Simulation summary

compound & symmetry & case & method & remark & result \\
\hline
Zn_2 cluster on α-cristobalite SiO$_2$(101) (2.4 OSiMe3/nm², 2.4 OH/nm²) & - & lowest-energy structure lying parallel to the surface & r²SCAN+rVV10 & may include a change of the surface itself; an atom lies within the surface; the flat form isn't level & shortest Zn-Zn distance in the cluster 2.74 Å; shortest distance to a surface H atom 2.47 Å; sum of the Bader charges of the cluster atoms 0.13 e; Hirshfeld-partitioned net spin moment on the supported cluster 0.0 μ_B; energy to detach the cluster from the support with its shape held frozen (positive if bound) 0.42 eV \\
monoclinic hafnium(IV) oxide & P2$_1$/c & sulfur–nitrogen defect pair (S$_{O}$–N$_{O}$), most stable configuration of each charge state & DFT (r2SCAN) & not checked against measurements & trace of the relaxation volume tensor for q = -1, E$_F$ at the VBM 6.5 Å³; ΔV$_{rel}$ (q = -1, E$_F$ = E$_C$) 5.7 Å³; rate of change of the formation energy with equibiaxial tensile strain in (001), charge -1, Fermi level at the top of the valence band -327 meV/%; dE_f/dε (uniaxial stress ∥ [100], tensile ε > 0, q = -1, E$_F$ = E$_{VBM}$) -68 meV/% \\